First-principles data

* initially clean NiAl(110) after adsorption of 4.3 F atoms per nm², 0.92 nm² cell: r2SCAN+rVV10 (remark: a rebuilt layer, which a real surface needn't reach) mean Bader charge before the modification (surface Ni bonded to 1 F of the added atoms) -1.81 e, mean Bader charge after the modification (surface Ni bonded to 1 F of the added atoms) -1.47 e, mean length of the intact back bonds to Al before the modification (surface Ni bonded to 1 F of the added atoms) 2.448 Å, mean length of the intact back bonds to Al after the modification (surface Ni bonded to 1 F of the added atoms) 2.493 Å
* formation of Si(OH)₄ and GaCl(OH)₂(H₂O) from HCl and Si(OH)₃(OGa(OH)₂(H₂O)) in an aqueous medium, undissociated molecules at 1 mol/L in pure water, no explicit solvent: DLPNO-CCSD(T)/CBS//B3LYP-D4 plus ωB97M-V/SMD solvation (remark: checked against only a few measurements) Gibbs energy of reaction at 25 °C -52.5 kJ/mol